First-principles data

- monoclinic hafnium(IV) oxide (#14), C substituting for O neighboring Nb substituting for Hf, charge 0, spin 1/2, on the O site with 4 Hf at a mean 2.20 Å, about C1 symmetry, nucleus: Hf with 6 O at 2.03 to 2.25 Å and 1 C at 2.37 Å, 2.37 Å from the atom with the most spin: r2SCAN on HSE06 geometries (remark: hardly checked against measurements for such a metal; this charge is never the stable one; the isotropic part lacks core polarization) A<sub>iso</sub>(¹⁷⁷Hf) 69.5 MHz, ¹⁷⁷Hf anisotropic hyperfine parameter b (A∥ = a + 2b) 11.7 MHz